Simulation summary

1. the C54 TiSi2(001) / 6.8 N atoms per nm² / C54 TiSi2(001) junction, listed from the bottom up, close-packed rows parallel, with a the shortest axis and c the longest: DFT-PBEsol (remark: the same calculation in r2SCAN missed its lab check; an idealized interface) W_sep (weakest cleavage plane) 2.42 J m⁻²
2. the Σ7 (321)[-111] symmetric tilt grain boundary in fcc Al: DFT-PBEsol (remark: not checked against measurements) work of separation per unit area 1.75 J m⁻²
3. (201)[010] symmetric tilt boundary of C11b-MoSi₂: DFT-PBEsol (remark: not checked against measurements) work of separation per unit area 3.69 J m⁻²
4. Σ7 (321)[-111] symmetric tilt grain boundary in CsCl-type NiAl: DFT-r2SCAN (remark: not checked against measurements) work of separation per unit area 3.00 J m⁻²
5. C40 TaSi₂(0001)/C40 TaSi₂(0001) interface with 6.7 × 10¹⁴ O atoms/cm², listed from the bottom up, close-packed rows parallel: DFT-r2SCAN (remark: this method missed its lab check; an idealized interface; the parted faces rebuild; a lower structure may exist) W_sep (weakest cleavage plane) 1.99 J m⁻²
6. (30-32) twin in WC-type TaN: DFT-r2SCAN (remark: not checked against measurements; a lower structure may exist; the cut leaves faces that lie above the crystal's plain ones) work of separation per unit area 4.42 J m⁻²
7. Σ77 (8-23)[11-2] symmetric tilt grain boundary in CsCl-type IrAl: DFT-r2SCAN (remark: not checked against measurements) work of separation per unit area 3.46 J m⁻²
8. the Σ37 (743)[-111] symmetric tilt grain boundary in diamond-cubic Si: DFT-PBEsol (remark: not checked against measurements; may depend on the cell's size) work of separation per unit area 2.32 J m⁻²
9. Σ83 (735)[11-2] symmetric tilt grain boundary in fluorite CoSi2: RPBE (remark: not checked against measurements; may include another fault beside the boundary; a lower structure may exist; may depend on the cell's size) work of separation per unit area 2.25 J m⁻²
10. Σ17 (334) symmetric tilt GB about [1-10] in CsCl-type RhAl: DFT-r2SCAN (remark: not checked against measurements; a lower structure may exist) work of separation per unit area 3.11 J m⁻²
11. bcc-Mo(110)/fcc-Cu(111) interface at an interfacial F coverage of 7.8 atoms nm⁻², listed from the bottom up, matched at 11:14 surface cells, strained by up to 1.7%, each crystal's close-packed rows turned from the last one's by 4°: RPBE (remark: the same calculation in r2SCAN missed its lab check; an idealized interface) W_sep (weakest cleavage plane) 1.06 J m⁻²
12. Σ83 (735)[11-2] symmetric tilt grain boundary in bcc Mo: RPBE (remark: not checked against measurements; the work of separation may be too high; may not be converged) work of separation per unit area 3.82 J m⁻²
13. Σ3 (552)/(112)[1-10] asymmetric tilt grain boundary in fcc Ir: DFT-r2SCAN (remark: not checked against measurements) work of separation per unit area 5.17 J m⁻²
14. the Σ3 (44-5)/(-2-27)[1-10] asymmetric tilt grain boundary in fcc Rh: DFT-r2SCAN (remark: not checked against measurements) work of separation per unit area 3.90 J m⁻²
15. (211) twin boundary in rutile TiO2: DFT-PBEsol (remark: not checked against measurements; may depend on the cell's size) work of separation per unit area 1.52 J m⁻²
16. Σ5 (310) symmetric tilt boundary with [001] tilt axis in face-centered cubic gold: DFT-r2SCAN (remark: not checked against measurements) work of separation per unit area 1.78 J m⁻²
17. (102)[010] symmetric tilt grain boundary in θ-CuAl2: DFT-r2SCAN (remark: not checked against measurements) work of separation per unit area 2.28 J m⁻²
18. Σ3 (110) twist grain boundary in bcc W: RPBE (remark: not checked against measurements) work of separation per unit area 5.42 J m⁻²
19. (30-35) twin in WC-type MoP: RPBE (remark: not checked against measurements) work of separation per unit area 2.91 J m⁻²
20. the Σ83 (119)[1-10] symmetric tilt grain boundary in rock-salt TiN: RPBE (remark: not checked against measurements) work of separation per unit area 1.00 J m⁻²
21. interface between two L1_2-Al₃Sc(111) slabs with 8.1 interfacial H atoms per nm², listed from the bottom up, close-packed rows parallel, the two leads aligned: DFT-PBEsol (remark: the same calculation in r2SCAN missed its lab check; an idealized interface; a lower structure may exist) W_sep (weakest cleavage plane) 1.66 J m⁻²
22. (102)[010] symmetric tilt boundary of C11b-WSi₂: RPBE (remark: not checked against measurements; a lower structure may exist) work of separation per unit area 2.56 J m⁻²
23. the (021) twin boundary in monoclinic HfO2: DFT-PBEsol (remark: not checked against measurements) work of separation per unit area 2.23 J m⁻²
24. Σ3 (111)[1-10] symmetric tilt grain boundary in rock-salt TaC: DFT-PBEsol (remark: not checked against measurements) work of separation per unit area 8.85 J m⁻²
25. Σ5 (110)/(7-10)[001] asymmetric tilt grain boundary in bcc Ta: RPBE (remark: not checked against measurements; may depend on the cell's size) work of separation per unit area 3.18 J m⁻²
26. Σ83 (735)[11-2] symmetric tilt grain boundary in rock-salt MgO: DFT-HSE06 (remark: not checked against measurements) work of separation per unit area 2.20 J m⁻²
27. Σ7 (321)[-111] symmetric tilt grain boundary in fcc Ag: RPBE (remark: not checked against measurements) work of separation per unit area 0.93 J m⁻²
28. (221)[1-10] Σ9 symmetric tilt grain boundary in fcc copper: DFT-PBEsol (remark: not checked against measurements) work of separation per unit area 2.78 J m⁻²
29. the hcp Ru(0001) / 12.3 S atoms per nm² / hcp Ru(0001) junction, listed from the bottom up, close-packed rows parallel: DFT-PBEsol (remark: the same calculation in r2SCAN missed its lab check; an idealized interface) W_sep (weakest cleavage plane) 0.99 J m⁻²
30. bcc Mo(110) / 7.2 F atoms per nm² / hcp Ru(0001) junction, listed from the bottom up, matched at 14:15 surface cells, strained by up to 1.4%, each crystal's close-packed rows turned from the last one's by 11°: DFT-PBEsol (remark: the same calculation in r2SCAN missed its lab check; an idealized interface; the parted faces rebuild) W_sep (weakest cleavage plane) 2.61 J m⁻²
31. the Σ13 (320)[001] symmetric tilt grain boundary in bcc Nb: DFT-PBEsol (remark: not checked against measurements) work of separation per unit area 3.94 J m⁻²
32. (21-32) twin boundary in Mg-type Zr: DFT-PBEsol (remark: not checked against measurements) work of separation per unit area 3.18 J m⁻²